Simulation summary

| formula | case | functional | remark | result |
|---|---|---|---|---|
| bilayer of GaSe-type Ga2SeTe (Se-Ga-Ga-Te from the bottom) in AbbA CaaC stacking | site letters run upward through the stack, cations lowercase and anions uppercase | r²SCAN+rVV10 | not checked against measurements | energy relative to AbbA BccB stacking 4.52 meV per unit cell; electrostatic potential step (vacuum above minus below) 702.3 mV; electron transfer from the lower layer to the upper 0.43 ×10¹² cm⁻² |
| a bilayer of GaSe-type GaInS2 (S-Ga-In-S from the bottom) midway between AbbA BccB and AbbA CaaC stacking | sites lettered from the bottom, anions in capitals | HSE06-D3(BJ) on r²SCAN+rVV10 geometries | not checked against measurements; sensitive to the layer spacing, which this method didn't relax | energy relative to AbbA BccB stacking 23.86 meV per unit cell |